Calculated properties

We ran r²SCAN+rVV10 on La8PbBi5 (I-4) and found that its largest site-resolved magnetic moment is 0.27 μ_B, its magnetic polarization J is 0.11 T, its magnitude of the spin polarization at the Fermi level is 51 % and its energetic preference for ferromagnetism over the lowest-lying alternative ordering is 12 meV per magnetic atom.
When Pt2Si3 (P63/mmc) is calculated with r2SCAN, the crystal density is 9.91 g/cm³, the formation energy with respect to competing phases is 17 meV atom⁻¹, the atomization energy per atom is 5.61 eV per atom and the total density of states (TDOS) at EF is 0.24 per eV per atom.
We ran HSE06 on KO2 (potassium hyperoxide) (C2/c) and found that its calculated minimum direct band gap is 2.67 eV.
We ran HSE06 on PbTi2O6 (P-31m) and found that its calculated band gap is 2.42 eV.
We ran r²SCAN+rVV10 on Al2SnGeS6 (131) (Fdd2) and found that its surface energy σ is 0.45 J m-2.
When Ti2PdC (P63/mmc) is calculated with r2SCAN, the total magnetic moment per atom is 0.00 μB per atom.
In experiments on SiAs (C2/m), the density is 3.76 g/cm³. We ran r2SCAN on SiAs (silicon monoarsenide) (R3m) and found that its crystal density is 3.58 g/cm³, its formation energy with respect to competing phases is 16 meV atom⁻¹ and its atomization energy per atom is 3.88 eV per atom.
We ran r2SCAN on Ni3VTe4 (P-3m1) and found that its elastic shear modulus is 34 GPa and its Young's modulus is 86 GPa.
We ran r2SCAN on a (101) slab of KClO2 (potassium chlorite) (Cmcm) (remark: perhaps lowered by a distortion) and found that its surface energy σ is 0.04 J m-2.
We ran r2SCAN on K2HgSnS4 (I-42m) and found that its crystal density is 4.20 g/cm³, its formation energy with respect to competing phases is 0 meV atom⁻¹ and its atomization energy per atom is 3.04 eV per atom.
When PbHfS3 (Pnma) is calculated with r2SCAN, the elastic shear modulus is 21 GPa and the Young's modulus is 51 GPa.
When LiCuPO4 (I-4) is calculated with r²SCAN+U, the elastic shear modulus is 31 GPa and the Young's modulus is 81 GPa.
We ran r2SCAN on LaAlSi2 (10-11) (P-3m1) and found that its electron work function is 3.63 eV.
We ran r2SCAN on V2FeB2 (P4/mbm) and found that its μ_0M (r2SCAN) is 0.00 T.
When Sc3Se2S2 (C2/m) is calculated with r2SCAN, the total magnetic moment per atom is 0.00 μB per atom.
When Na2ZrGe2O7 (001) (P-1) is calculated with r2SCAN, the surface energy σ is 0.99 J m-2.
When Li2Si2O5 (LS2) (Ccc2) is calculated with HSE06, the calculated band gap is 7.17 eV.
In the lab, Sc2S3 (Fddd) shows a cohesive energy of 5.71 eV per atom (heats of formation). In the lab, Sc2S3 (orthorhombic, Fddd) shows a density of 2.96 g/cm³ (powder, x-ray diffraction). We ran r2SCAN on Sc2S3 (C2/m) and found that its crystal density is 2.90 g/cm³, its formation energy with respect to competing phases is -122 meV atom⁻¹ and its atomization energy per atom is 5.58 eV per atom.
When CeNi2Sn2 (P4/nmm) is calculated with r2SCAN, the largest site-resolved magnetic moment is 0.96 μ_B, the magnetic polarization J is 0.00 T, the magnitude of the spin polarization at the Fermi level is 0.00 % and the energetic preference for ferromagnetism over the lowest-lying alternative ordering is -9 meV per magnetic atom.
When PaPd2Sn (Fm-3m) is calculated with r2SCAN, the total magnetic moment per atom is 0.18 μB per atom.
We ran HSE06 on Sr3AsN (Pm-3m) and found that its calculated minimum direct band gap is 1.24 eV.
When Ca2Co2Cl (P63/mmc) is calculated with r2SCAN, the crystal density is 3.67 g/cm³, the formation energy with respect to competing phases is 38 meV atom⁻¹, the atomization energy per atom is 3.77 eV per atom and the total density of states (TDOS) at EF is 0.27 per eV per atom.
When Ba5Hg (C2/m) is calculated with the RPA on formation and cohesion (on r²SCAN's orbitals), the E_coh (RPA) is 1.72 eV per atom and the RPA energy of formation ΔEf is -0.154 eV per atom.
When a (20-21) slab of Li2Sn(OH)6 (lithium hexahydroxostannate) (P-31m) is calculated with r2SCAN (remark: perhaps lowered by a distortion), the surface energy σ is 0.17 J m-2.
When SrCu3Sn4O12 (Im-3) is calculated with r²SCAN+U, the formation energy from the elements is -1.76 eV per atom.
When the (010) surface of Ag2CdSiS4 (Pmn21) is calculated with r²SCAN+rVV10, the valence band maximum below the vacuum level is 5.69 eV.
When BaZr2F10 (C2/c) is calculated with HSE06, the calculated band gap is 8.30 eV.
When RbBa2I5 (P21/c) is calculated with diffusion Monte Carlo on cohesion (with LDA's fixed nodes), the diffusion Monte Carlo cohesive energy is 3.50 eV per atom.
When Ta3GaC2 (P63/mmc) is calculated with r2SCAN, the formation energy from the elements is -0.64 eV per atom.
When MgCoGa2 (P21/c) is calculated with PBEsol, the B0 is 102 GPa.
When Sm2PdO4 (P21/c) is calculated with r²SCANh (remark: 4f moments left out), the total magnetic moment per atom is 0.00 μB per atom.
We ran G0W0 with spin-orbit coupling on RbAgHfTe3 (P21/m) and found that its calculated band gap is 0.91 eV.